HgZn4S5 (I-4m2)
functional: LDA
elastic constant C13: 69.88 GPa
elastic constant C33: 110.8 GPa
elastic constant C44: 42.92 GPa
Poisson's ratio (Hill average): 0.331
longitudinal speed of sound in a polycrystal: 4.872 km/s
transverse speed of sound in a polycrystal: 2.450 km/s

indium aluminum gallium oxide In2AlGaO6 (R3)
functional: PBE
elastic constant C13: 85.60 GPa
elastic constant C33: 230.8 GPa
elastic constant C44: 67.80 GPa
Poisson's ratio (Hill average): 0.290
longitudinal speed of sound in a polycrystal: 6.494 km/s
transverse speed of sound in a polycrystal: 3.530 km/s